First-principles data

HSE06 run on Ca2HfO4 (space group #61) finished: theoretical smallest direct gap = 6.18 eV, theoretical SOC-corrected band gap = 6.07 eV, calculated density = 5.55 g/cm3, energy above the lowest-energy combination of other phases = 29 meV/atom